When the aqueous half-reaction [Cu(C3H6NO3)(H2O)4]⁺ + e⁻ ⇌ [Cu(C3H6NO3)(H2O)2] + 2 H2O (ligand, in any protonation state: L-serinate) is calculated with ωB97M-V/SMD//B3LYP-D4 with no outer waters and a literature proton hydration energy (remark: this method missed its lab check; the method's mean absolute error on like measurements is 0.49 V; a structure keeps a stray imaginary mode), the standard reduction potential vs. SHE is 0.22 V.
When an extra Ru atom in amorphous Si2N2O (charge +3, mean over cells' lowest sites) is calculated with r2SCAN (remark: this method missed its lab check; a learned potential made the glass; the guest binds to a flaw of the glass in some cells), the separation of the ruthenium atom from its closest neighbor is 2.03 Å.
We ran rev-vdW-DF2 on the cleavage of adsorbed CCCC into 2 surface-bound C2 fragments on the silicon-terminated (011) surface of PtSi (unit cell with b < a < c) (remark: this method missed its lab check) and found that its activation barrier relative to the adsorbed reactant is 3.10 eV.
When a free-standing rutile (P42/mnm) GeO2(001) slab with 10 cation layers (bare) is calculated with r2SCAN+rVV10 (remark: not checked against measurements), the distance between cation planes 1 and 2, counting inward from the surface (average of top and bottom faces) is 1.051 Å, the distance between cation planes 2 and 3, counting inward from the surface (average of top and bottom faces) is 1.692 Å, the distance between cation planes 3 and 4, counting inward from the surface (average of top and bottom faces) is 1.306 Å, the distance between cation planes 4 and 5, counting inward from the surface (average of top and bottom faces) is 1.529 Å and the distance between cation planes 5 and 6, counting inward from the surface (average of top and bottom faces) is 1.361 Å.
We ran DD-RSH-CAM on P on Mo's site in 2H-MoTe2 [P63/mmc] (remark: this method missed its lab check) and found that its most positive stable charge is 1 e.
We ran r2SCAN+rVV10 on monoclinic Hf0.5Zr0.5O2 of space group P21/c doped with Gd (6.25% of cation sites) and Sc (6.25% of cation sites), compensated by vacancies on 3.12% of O sites (stress-free, one quasi-random Hf14Zr14Gd2Sc2O62 cell) and found that its effective coordination number of Gd is 6.8, its average bond length of Gd is 2.288 Å, its effective coordination number of Hf is 6.5, its average bond length of Hf is 2.117 Å, its effective coordination number of Zr is 6.5 and its average bond length of Zr is 2.136 Å.
We ran ωB97M-V//ωB97X-D3(BJ) on the gas-phase dissociation Co(allyl)(CO)3⁺ → Co(CO)3 + allyl⁺ (remark: not checked against measurements; the double hybrid and the other functionals disagree) and found that its reaction energy for dissociation at 0 K is 3.37 eV.
We ran rev-vdW-DF2//r2SCAN+rVV10 on an inhibitor layer of butyltrihydroxysilane (bound by Si(nBu)(OH)3 → SiC4H11O3* + ½ H2) on bare (0001) face of ruthenium (1.57 nm² cell) (remark: r2SCAN+rVV10 missed its lab check on layers' densities and losses) and found that its reaction energy per additional molecule on increasing the coverage from 3.8 to 4.4 nm⁻² is -2.20 eV, its reaction energy per additional molecule on increasing the coverage from 4.4 to 5.1 nm⁻² is -0.81 eV and its reaction energy per additional molecule on increasing the coverage from 5.1 to 5.7 nm⁻² is -0.12 eV.
When SiH3(NMe2) adsorbed on bare monoclinic ZrO2(-111) (coverage 0.75 per nm², intact) is calculated with r2SCAN+rVV10, the surface distortion energy is 1.18 eV, the deformation energy of the adsorbate is 2.30 eV, the E_int between the deformed adsorbate and surface is -5.20 eV and the non-local van der Waals contribution to the adsorption energy is -0.52 eV.
We ran HSE06//r2SCAN+rVV10 on the removal of one surface atom as MgF2(g) on hydroxylated (111) surface of MgO bearing 13.1 bridging OH groups per nm², following uptake of 6.6 HF molecules per nm² (0.92 nm² cell) (remark: not checked against measurements; a rebuilt layer, which a real surface needn't reach; an upper bound) and found that its removal energy of the most easily removed site found, with surface species providing any ligands is 5.48 eV.
We ran r2SCAN+rVV10 on a WS2/MoS2/WS2 sandwich structure in the AbA/BcB/CaC configuration (bottom/middle/top) (sites lettered from the bottom, anions in capitals, strained to a common lattice) (remark: not checked against measurements) and found that its layer-resolved CBM weight (layer 2, numbered bottom to top) is 100 % and its layer-resolved CBM weight (layer 3, numbered bottom to top) is 0.00 %.
We ran transition-state theory on HSE06-D3(BJ)//r2SCAN+rVV10 with a ωB97M-V cluster correction on the reaction SiCl2(g) → SiCl2* (addition to dangling bonds; the Si atom bridges the two sites) at the two atoms of one dimer (bare Si and bare Si) on otherwise Cl-terminated Si(001)-(2×1) (2.36 nm² cell) (remark: r2SCAN+rVV10 missed its lab check on barriers; a barrierless path may exist; a lower path may exist; the saddle may be that of another motion) and found that its log₁₀ of the first-order rate constant for reaction from the adsorbed state, in s⁻¹, at 400 °C is 11.5, its log₁₀ of the first-order rate constant for reaction from the adsorbed state, in s⁻¹, at 600 °C is 11.8, its log₁₀ of the first-order rate constant for reaction from the adsorbed state, in s⁻¹, at 800 °C is 12.1 and its log₁₀ of the first-order rate constant for reaction from the adsorbed state, in s⁻¹, at 1000 °C is 12.2.
We ran rev-vdW-DF2 on CH(ads) on O-precovered Mo(110) with an O areal density of 6.2 × 10^14 cm⁻² (1.12 nm² cell) (remark: this method missed its lab check on clean surfaces) and found that its formation energy relative to CH4(g) and H2(g) is 0.52 eV and its ΔΔE_ads vs. clean surface (positive = weaker binding) is 0.34 eV.
When HCl adsorbed on the clean Co(0001) surface (coverage 1.19 per nm², reacted: split into Cl (on Co) and H (on Co), 1 Cl-H bond opened) is calculated with r2SCAN+rVV10 (remark: this method missed its lab check; other products may be lower), the reactive adsorption energy from the gas (negative if exothermic) is -2.33 eV.
We ran PBEsol (partly with r2SCAN force constants) + T-matrix and Boltzmann transport on a substitutional O dopant in cubic carbon [Fd-3m, no. 227] (charge +2, no free-carrier scattering, 1e20 defects/cm³) (remark: the same calculation in r2SCAN missed its lab check on dopants that give free carriers; from a small supercell, whose images affect the defect strongly) and found that its κph at T = 200 K is 1390 W m-1 K-1, its κph at T = 400 K is 657 W m-1 K-1 and its κph at T = 600 K is 533 W m-1 K-1.
When gaseous BiOF (name: fluorooxobismuth) is calculated with ωB97M-V//ωB97X-D3(BJ), the cation energy change on optimisation from the neutral molecule's geometry is -0.42 eV and the energy of the relaxed anion relative to the anion at the neutral geometry is -0.16 eV.
When the gas-phase dissociation Ir(CO) → Ir + CO is calculated with PBE0-D3(BJ)//ωB97X-D3(BJ) (remark: not checked against measurements), the bond dissociation energy D_0 is 2.82 eV.
When the intra-sublayer S divacancy in free-standing 1T-phase monolayer HfS2 is calculated with HSE06 (remark: a further charge may be stable), the charge state with the lowest formation energy at midgap EF is 2 e, the stable charge state, max. is 2 e and the most negative stable charge state is 0.00 e.
When Mg_5 cluster on monolayer WSe2 (lowest heaped or upright form) is calculated with r2SCAN+rVV10, the shortest Mg-Mg distance in the cluster is 3.02 Å, the shortest adsorbate–Se(surface) distance is 2.91 Å, the net atomic charge summed over the cluster, Bader method is 1.71 e, the net spin magnetization of the cluster by Hirshfeld partitioning is 0.0 Bohr magnetons and the cluster/support interaction energy with the isolated cluster kept at its adsorbed geometry (positive for attraction) is 1.30 eV.
When the aqueous cleavage of the Si-Si bond of SiH3-SiH3 (a cluster model of silicon) by water (helped by ethylenediamine) (3 further explicit waters, etchant at 1 mol/L, associative path) is calculated with r2SCAN-D4/SMD//B3LYP-D4 (remark: this method missed its lab check), the G(reactant complex) − G(separated reactants) at 25 °C is 30.9 kJ/mol, the G(TS1) − G(separated reactants) for Si–O bond formation with H transfer at 25 °C is 65.6 kJ/mol, the ΔG(INT1, adduct) at 25 °C relative to separated reactants is 61.8 kJ/mol, the free energy of the Si–Si cleavage transition state TS2 at 25 °C relative to the reactants at infinite separation is 68.9 kJ/mol, the G_rel of intermediate 2 after bond scission and attachment of a new group to the center (25 °C, reference: separated reactants) is 48.2 kJ/mol and the ΔG(INT3) vs. separated reactants (bond broken, new group on the center, 25 °C) is 46.2 kJ/mol.
When I-doped W(110) (one substitutional dopant, site 4.4 Å below the surface) is calculated with RPBE on rescaled rev-vdW-DF2 geometries (remark: the same calculation in rev-vdW-DF2 missed its lab check on pure metals), the E_sub (I from HI(g) − ½H2(g), W to W(s)) is 5.37 eV.
When an isolated S⁰–Ar⁰ atom pair (lowest electronic state found, spin-unrestricted) is calculated with scalar-relativistic Hartree-Fock (remark: unlike r2SCAN's), the number of excess majority-spin electrons at a distance of 2.2 Å is 2.
We ran r2SCAN-D4//ωB97X-D3(BJ) on the IrH(CO)3⁻ + CO channel of dissociative attachment to IrH(CO)4 in the gas phase (remark: not checked against measurements) and found that its thermochemical onset at 0 K is -0.21 eV.
When an O atom (of a hydroxyl; neighbours Ga at 1.92 Å (which has 5 O), In at 2.21 Å (6 O), In at 2.52 Å (6 O); H at 0.969 Å; 0.97 Å from the defect) at interstitial H (charge +1; as a hydroxyl; nearest metals Ga at 2.4 Å, In at 2.6 Å, Ga at 2.9 Å, In at 3.0 Å and In at 3.2 Å) in amorphous indium-gallium oxide (1:1 In:Ga) is calculated with r2SCAN (remark: such values missed their lab check; a learned potential made the glass), the nuclear quadrupole coupling constant C_Q of ¹⁷O is -6.69 MHz and the electric field gradient asymmetry parameter is 0.41.
When the fourth intermediate in the aqueous cleavage of the Si-N bond of Si(NH2)2F-NHSiH3 (a cluster model of silicon nitride) by HF2⁻ (1 further explicit water, etchant at 1 mol/L, associative path; at this point: adduct) is calculated with B3LYP-D4/C-PCM, the Si(central)–N(leaving) bond length is 1.985 Å.
We ran binary-encounter-Bethe (BEB) theory on Hartree-Fock orbitals with an ωB97M-V threshold on gaseous CFCl2I (name: dichlorofluoroiodomethane) (remark: not checked against measurements) and found that its total electron-impact ionization cross section at 70 eV is 12.9 Å², its total electron-impact ionization cross section at 100 eV is 12.5 Å², its total electron-impact ionization cross section at 200 eV is 9.84 Å², its total electron-impact ionization cross section at 500 eV is 5.75 Å² and its total electron-impact ionization cross section at 1000 eV is 3.48 Å².
When a surface Zn atom (bonded to 4 O; 1.6 Å below the adsorbate-free surface's top heavy atom) beside intact adsorbed SiH(NMe2)3 on bare amorphous InGaZnO4 substrate (coverage 0.86 per nm²) is calculated with HSE06 ΔSCF on r2SCAN+rVV10 geometries (remark: its lab check passed, but had no case like this; one small patch, and a learned potential made the glass; at best metastable, as a reacted form is lower; a bond of the surface opens), the Zn 2p3/2 binding energy shift relative to the substrate peak is 0.14 eV.
We ran transition-state theory on rev-vdW-DF2//r2SCAN+rVV10 on the reaction O-H* + Hf(MeCp)2Me(OMe) → O-Hf(MeCp)2(OMe)* + CH4 (Hf(MeCp)2Me(OMe) = methoxo(methyl)bis(methylcyclopentadienyl)hafnium) on beta-Si3N4 (0001) with 6.0 OH and 6.0 NH groups per nm² (1.50 nm² cell, gas at 10 Pa) (remark: this method missed its lab check on sticking probabilities; a lower path may exist; the slab has a lower form; with estimated vibrations) and found that its lg(r_net / s⁻¹) per site, competing pathways excluded, T = 150 °C is 0.2, its lg(r_net / s⁻¹) per site, competing pathways excluded, T = 250 °C is -0.2, its lg(r_net / s⁻¹) per site, competing pathways excluded, T = 350 °C is -0.4 and its lg(r_net / s⁻¹) per site, competing pathways excluded, T = 450 °C is -0.5.
When gaseous Ge(O)H2 (name: dihydridooxogermanium) is calculated with binary-encounter-Bethe (BEB) theory on Hartree-Fock orbitals with an ωB97M-V threshold (remark: not checked against measurements), the electron collisional ionisation rate coefficient in a Maxwellian plasma with kT_e = 2 eV is 1.9e-16 m³/s, the electron collisional ionisation rate coefficient in a Maxwellian plasma with kT_e = 3 eV is 1.5e-15 m³/s, the electron collisional ionisation rate coefficient in a Maxwellian plasma with kT_e = 5 eV is 9e-15 m³/s and the electron collisional ionisation rate coefficient in a Maxwellian plasma with kT_e = 10 eV is 4.4e-14 m³/s.
We ran RPBE//rev-vdW-DF2 on *SiH2OCH(CH2N(CH3)2)(CH3) → *SiHOCH(CH2N(CH3)2)(CH3) + *H over Ni(111) (remark: not checked against measurements) and found that its ΔE of reaction with adsorbates at infinite separation is -0.38 eV.
We ran HISS on F at an interstitial site in amorphous In-Ga-Zn oxide (In:Ga:Zn = 5:1:6 at. ratio) (at a site where it rests at charge -1 as a fluoride ion, with F bonded to Ga at 1.98 Å, Zn at 2.10 Å, In at 2.60 Å, Fermi level at the conduction band minimum, against ½F2) (remark: a learned potential made the glass; not checked against measurements; one site in one model) and found that its formation energy in charge state -1 is -3.42 eV.
We ran LAK on r2SCAN geometries on an O atom (bonded to 3 In at 2.11 to 2.21 Å) in amorphous oxide with a metal composition of In:Ga:Zn = 2:1:1 (defect-free, quenched sample 7) (remark: such values missed their lab check; a learned potential made the glass) and found that its nuclear quadrupole coupling constant C_Q of ¹⁷O is 5.46 MHz.